MgAg2SnS4 (P-42m), biaxially strained by -1% in the (001) plane
functional: DFT-PBEsol
lowest zone-center optical phonon frequency (negative if imaginary): 21.52 cm-1

CdY2SiO6 (R-3), lattice fixed to that of CdLa2SiO6
functional: SevenNet-l3i5 (machine-learned potential)
lowest zone-center optical phonon frequency (negative if imaginary): 106.8 cm-1

Ba2NF (R-3m), 2 GPa
functional: DFT-PBEsol
lowest zone-center optical phonon frequency (negative if imaginary): 32.72 cm-1

MgCuO2 (Cmme), +3% uniaxial strain along [010]
functional: DFT-HSE06
lowest zone-center optical phonon frequency (negative if imaginary): -273.4 cm-1

Cu2Bi2O2SSe (P4mm), under uniaxial strain of +2.4% in the [001] direction, other dimensions fixed
functional: HSE06+D3(BJ)
lowest zone-center optical phonon frequency (negative if imaginary): 51.55 cm-1

Mn2Fe (C2/c)
functional: PET-OMat-S (machine-learned potential)
lowest zone-center optical phonon frequency (negative if imaginary): 149.9 cm-1

ordered In0.25Ga0.75Te0.75S0.25 (P3m1), 2 GPa
functional: HSE06+D3
lowest zone-center optical phonon frequency (negative if imaginary): 23.38 cm-1

TiCo2Ni (P4/mmm)
functional: MACE-MPA-0 (machine-learned potential)
lowest zone-center optical phonon frequency (negative if imaginary): 173.9 cm-1

AlGaNP (P1), under uniaxial strain of +2.25% in the [100] direction, other dimensions fixed
functional: PET-MAD-S 1.6 (machine-learned potential)
lowest zone-center optical phonon frequency (negative if imaginary): 113.6 cm-1

K2NiCl4 (P4/mmm)
functional: PET-OMAD-S (machine-learned potential)
lowest zone-center optical phonon frequency (negative if imaginary): 72.68 cm-1

Pb3SnSeTe3 (P4/mmm)
functional: DFT-HSE06
lowest zone-center optical phonon frequency (negative if imaginary): -51.74 cm-1

Al4BSb5 (R3m)
functional: DFT-r2SCAN
lowest zone-center optical phonon frequency (negative if imaginary): 39.16 cm-1